{"formula": "Kr", "sg": "P63/mmc, no. 194", "xc": "rVV10", "hole conductivity effective mass (directional harmonic mean) [m₀]": 1.773}
{"formula": "CuInI4", "sg": "C2/m, no. 12", "xc": "r2SCAN+D3(BJ)", "unit cell dimension a [Å]": 13.87, "unit-cell edge length b [Å]": 4.146, "length of lattice vector c [Å]": 7.101, "density [g/cm3]": 5.666, "average distance from each atom to its closest neighbor [Å]": 2.867, "∠(a, c) of the conventional cell [degrees]": 99.99}
{"formula": "MnNiSn", "sg": "P63/mmc, no. 194", "case": "in the MnNiGe lattice", "xc": "HISS", "total magnetic moment per atom [μB/atom]": 1.33}
{"formula": "Nb5MoSn2", "sg": "P-4m2, no. 115", "case": "(001) plane strained biaxially by -3%", "xc": "SOGGA11", "electronic density of states near the Fermi level (within about 0.2 eV) [states/eV per atom]": 0.835, "E_strain [meV atom⁻¹]": 34.45, "average in-plane stress (tensile positive) [GPa]": -10.32}